DFT results

When a Zn atom (bonded to 4 O at 1.95 to 2.04 Å) in amorphous In-Ga-Zn oxide (In:Ga:Zn = 4:2:3) (defect-free, quenched sample 5) is calculated with HSE06 on r2SCAN geometries (remark: such values missed their lab check; a learned potential made the glass), the quadrupole coupling C_Q of ⁶⁷Zn is 16.4 MHz.